Computed values

1. lithium lutetium chloride LiLuCl₄ (No. 88): DFT (LDA) (remark: doubtful) hole mass (harmonic mean over directions) 1.691 m_e
2. Al₂TeSe₄ (No. 12): rVV10 hole mass (harmonic mean over directions) 0.652 m_e, shear modulus (Hill average) 13.42 GPa, Young's modulus (Hill average) 33.47 GPa, Poisson's ratio (Hill average) 0.247